1. ordered Cs1.5Rb0.5AgP in Pm, #6: r2SCAN+rVV10 shifted to the HSE06 gap long-wavelength refractive index 2.54, ε_inf 6.45, index of refraction n for 589 nm light 3.12, zero-frequency electronic birefringence Δn(0) 0.317, birefringence (λ = 589 nm) 0.870, direct absorption onset at α = 1 μm⁻¹ 1.84 eV
2. Nb2 S3 in P21/m, #11: DFT-HSE06 calculated energy gap 0.00 eV